amorphous aluminum silicon hafnium oxynitride (Si/(Al+Si+Hf) = 0.28, Hf/(Al+Si+Hf) = 0.23, N/(N+O) = 0.43) / r²SCAN+rVV10 (remark: a learned potential made the glass; this method failed its lab check; its conductivities tend to be low) / kAF (T = 300 K) 0.964 W/mK / thermal diffusivity κ/(ρc) at 300 K 0.415 mm²/s
amorphous Ge0.12Si0.15Te0.38Se0.35 / r²SCAN+rVV10 (remark: a learned potential made the glass) / mass density 4.42 g/cm^3